We ran r2SCAN + harmonic transition-state theory on chlorine hopping between interstitial positions in tungsten monocarbide [P-6m2] (ground state Cl_C with the C atom pushed out, fast axis, weakly anisotropic, p(Cl$_{2}$) = 1 bar, infinite dilution, compound formation suppressed) (remark: not checked against measurements; the small cell strains the interstitial, raising its energy; the small cell strains the saddle, raising its energy; a lower path may have been missed) and found that its log10 of the permeability in atoms/(m s) (100 °C) is -164.8, its log10 of the permeability in atoms/(m s) (400 °C) is -83.4 and its log10 of the permeability in atoms/(m s) (800 °C) is -45.7.
We ran RPBE + harmonic transition-state theory on rescaled r2SCAN geometries and vibrations on O migration by the interstitial mechanism in WN [Pm-3m] (at rest O takes a site of N and pushes that atom out, under 1 bar each of H2O and H2, as if the solution stayed dilute and no compound formed) (remark: not checked against measurements; the lowest interstitial has a host atom off its site, which may take a high barrier to reach; in the undisturbed crystal it would dissolve less, bind to vacancies much more strongly and perhaps move faster; one hop wasn't confirmed by a DFT saddle, so a barrier may be higher; a lower path may have been missed; reaching this path from the most stable site may cost more) and found that its log10 of the permeability in atoms/(m s) (100 °C) is -63.9, its log10 of the permeability in atoms/(m s) (400 °C) is -26.4 and its log10 of the permeability in atoms/(m s) (800 °C) is -8.8.
We ran RPBE + harmonic transition-state theory on rescaled r2SCAN geometries and vibrations on S migration by the interstitial mechanism in Ta2N [P-31m] (at rest S takes a site of N and pushes that atom out, in the fastest direction, within the (001) plane, under 1 bar of S2, as if the solution stayed dilute and no compound formed) (remark: not checked against measurements; the lowest interstitial has a host atom off its site, which may take a high barrier to reach; in the undisturbed crystal it would dissolve less, bind to vacancies more strongly and perhaps move faster; one saddle of the network is mostly a move of host atoms, with an assumed prefactor; reaching this path from the most stable site may cost more) and found that its log10 of the permeability in atoms/(m s) (100 °C) is -39.8, its log10 of the permeability in atoms/(m s) (400 °C) is -14.5 and its log10 of the permeability in atoms/(m s) (800 °C) is -2.7.